Simulation summary

Task: estimate the optB88-vdW//rev-vdW-DF2 result for the surface reaction Al(CH<sub>2</sub>CHCH<sub>2</sub>)Cl_ads → AlCl_ads + CH<sub>2</sub>CHCH<sub>2</sub>_ads on Ni<sub>2</sub>Al<sub>3</sub>(10-11), Al termination (remark: this method puts whole depositions too far uphill).
Answer: reaction energy (each species adsorbed separately) -0.39 eV

Task: estimate the ωB97M-V//r2SCAN+rVV10 result for the etch step *HfF5 + *O + HF(g) + H2O(g) → *HfF5-F + *O-H + H2O(g) (HF splitting its H-F bond over HfF5 and O, with H2O as the proton's relay) on amorphous HfO<sub>2</sub> film surface carrying 6.7 fluorine atoms per nm² (at a site where one Hf atom starts bonded to F at 1.89, F at 2.06, F at 2.09, F at 2.15, F at 2.16, O at 1.96 Å, 1.19 nm² cell) (remark: not checked against measurements; an adsorbed atom ends beneath the surface; one patch of a glass that a learned potential made; one site of one small amorphous model; the surface is metastable, as it has a lower form).
Answer: reaction energy (from the separated reactants to the separated products, at the best site found) -0.88 eV

Q: What does optB88-vdW//rev-vdW-DF2 give for the reaction H2O2* → 2 OH* on Rh(111) precovered with 3.0 PF3 per nm² (1.01 nm² cell) (remark: not checked against measurements)?
A: The reaction energy (each species adsorbed separately) is -2.80 eV.

Task: estimate the rev-vdW-DF2 result for the surface step CHC(O)CHC(CH)O* + O* → CHC(O)CC(CH)O* + OH* on the (100) face of iridium (remark: not checked against measurements).
Answer: reaction energy (each species adsorbed separately) -0.42 eV